Calculated properties

solid Cr(C7H8)(C7H5N) (C7H8 has SMILES Cc1ccccc1, C7H5N has SMILES N#Cc1ccccc1), molecular crystal, space group Pbca, 8 formula units per primitive cell
functional: r2SCAN+rVV10//rev-vdW-DF2
remark: the same calculation in rev-vdW-DF2 missed its lab check on differences between like compounds
vibrationless sublimation energy Δ<sub>sub</sub>E at 0 K: 119.2 kJ/mol
heat of sublimation at 298 K: 113.6 kJ/mol

the sublimation Li4(C4F9O)4(s) → Li4(C4F9O)4(g) (C4F9O has SMILES [O-]C(C(F)(F)F)(C(F)(F)F)C(F)(F)F), molecular crystal, space group P21/c, 4 formula units per primitive cell
functional: r2SCAN-D4//rev-vdW-DF2
remark: the same calculation in rev-vdW-DF2 missed its lab check on differences between like compounds; the molecule's bonding changes as it leaves the crystal
vibrationless sublimation energy Δ<sub>sub</sub>E at 0 K: 103.0 kJ/mol
enthalpy of sublimation at 298 K, estimated as the static sublimation energy minus 2RT: 98.0 kJ/mol
static sublimation energy (D4 dispersion term only): 72.2 kJ/mol

solid Ti(C9H27Si4)(NMe2)3 (C9H27Si4 has SMILES C[Si](C)(C)[Si-]([Si](C)(C)C)[Si](C)(C)C), hypothetical molecular crystal isostructural with its hafnium counterpart, space group R3c, 2 formula units per primitive cell
functional: r2SCAN-D4//rev-vdW-DF2
remark: the same calculation in rev-vdW-DF2 missed its lab check on differences between like compounds
vibrationless sublimation energy Δ<sub>sub</sub>E at 0 K: 120.5 kJ/mol
heat of sublimation at 298 K: 117.1 kJ/mol
static sublimation energy (D4 dispersion term only): 83.9 kJ/mol

solid Ru(C15H19)2 (C15H19 has SMILES CC(C)c1c[c-](C(C)C)c2ccccc12), hypothetical molecular crystal isostructural with its iron counterpart, space group P21/c, 4 formula units per primitive cell
functional: PBE0-D4//rev-vdW-DF2
remark: the same calculation in rev-vdW-DF2 missed its lab check on differences between like compounds
vibrationless sublimation energy Δ<sub>sub</sub>E at 0 K: 124.3 kJ/mol
enthalpy of sublimation at 298 K, estimated as the static sublimation energy minus 2RT: 119.3 kJ/mol
static sublimation energy (D4 dispersion term only): 156.2 kJ/mol

solid Pb(C12H28NP2Se2)2 (C12H28NP2Se2 has SMILES CC(C)P(=[Se])(N=P([Se-])(C(C)C)C(C)C)C(C)C), 4 formula units per primitive cell of the C2/c molecular crystal
functional: r2SCAN-D4//rev-vdW-DF2
remark: the same calculation in rev-vdW-DF2 missed its lab check on differences between like compounds
vibrationless sublimation energy Δ<sub>sub</sub>E at 0 K: 202.6 kJ/mol
enthalpy of sublimation at 298 K, estimated as the static sublimation energy minus 2RT: 197.6 kJ/mol
static sublimation energy (D4 dispersion term only): 134.8 kJ/mol

sublimation Al2(C6H14NO)2(Me)4(s) → Al2(C6H14NO)2(Me)4(g) (C6H14NO has SMILES CC(C)N([O-])C(C)C), P-1 phase, molecular solid, 1 formula unit in each primitive cell
functional: PBE0-D4//rev-vdW-DF2
remark: the same calculation in rev-vdW-DF2 missed its lab check on differences between like compounds
vibrationless sublimation energy Δ<sub>sub</sub>E at 0 K: 104.9 kJ/mol
heat of sublimation at 298 K: 102.3 kJ/mol
static sublimation energy (D4 dispersion term only): 122.4 kJ/mol

solid Fe(C11H23ClGeN2)(CO)4 (C11H23ClGeN2 has SMILES CC(C)[N]1C(C(C)(C)C)=[N+](C(C)C)[Ge-]1[Cl]), molecular solid, Pbca (No. 61), 8 formula units per unit cell
functional: rev-vdW-DF2
remark: this method missed its lab check on differences between like compounds; this functional's sublimation energies depend on the pseudopotentials
vibrationless sublimation energy Δ<sub>sub</sub>E at 0 K: 124.8 kJ/mol
enthalpy of sublimation at 298 K, estimated as the static sublimation energy minus 2RT: 119.8 kJ/mol
rigid-molecule static sublimation energy (in-crystal molecular geometry): 130.4 kJ/mol
ΔE<sub>relax</sub> (isolated molecule, crystal geometry → optimized geometry): -5.7 kJ/mol

solid Fe(C16H28P)2 (C16H28P has SMILES CCCc1[p-]c(CCC)c(CCC)c1CCC), molecular crystal, space group P21/c, 4 formula units per primitive cell, an ordered model of a disordered crystal
functional: PBE0-D4//rev-vdW-DF2
remark: the same calculation in rev-vdW-DF2 missed its lab check on differences between like compounds
vibrationless sublimation energy Δ<sub>sub</sub>E at 0 K: 146.5 kJ/mol
enthalpy of sublimation at 298 K, estimated as the static sublimation energy minus 2RT: 141.5 kJ/mol
static sublimation energy (D4 dispersion term only): 185.4 kJ/mol